Crystal  Symmetry  System  Functional  ⟨ε⊥⟩ [%]
SiO2  P6222  +0.5% uniaxial strain along [0001]  DFT (r2SCAN)  -0.207
HgS (mercury sulfide)  P6₃mc  uniaxial [11-20] strain of +2%  DFT-PBEsol  -0.759
Ni6GeSi  P4/mmm  +1% uniaxial strain along [001]  DFT-PBE  -0.334
MgCd3O4  P3m1  -1% uniaxial strain along [0001]  DFT (LDA)  0.454
ordered GaTe₀.₂₅Se₀.₇₅  P3m1  uniaxial [11-20] strain of +1.2%  PBE+D3(BJ)  -0.271
PdNiIn₃  P3m1  uniaxial [11-20] strain of -0.75%  DFT-PBEsol  0.243
CrFeO₃  R-3  uniaxial [0001] strain of +1.2%  DFT-PBE  -0.326
AuNiO2  P63/mmc  -1.5% uniaxial strain along [1-100]  DFT-PBEsol  0.520
WMoSe2Te2  P3m1  -0.8% uniaxial strain along [1-100]  rev-vdW-DF2  0.152
beta-PbO2  P42/mnm  -2% uniaxial strain along [001]  DFT-PBE  0.926
rutile iron(II) fluoride  P4₂/mnm  uniaxial [001] strain of +1%  DFT-PBE  -0.396
LaScB₂O₆  R-3  uniaxial [11-20] strain of +0.75%  DFT (r2SCAN)  -0.300
TiTa₂NbCo₈  R3m  uniaxial [0001] strain of -0.8%  DFT-PBEsol  0.203
AlB₅N₆  P-62m  uniaxial [1-100] strain of -1.5%  r2SCAN+D3(BJ)  0.248
Sr₂Hg₄CdIn  R-3m  uniaxial [1-100] strain of +1.6%  DFT-PBEsol  -0.573
FePtNi₆  P4/mmm  uniaxial [001] strain of +1.5%  DFT-PBE  -0.525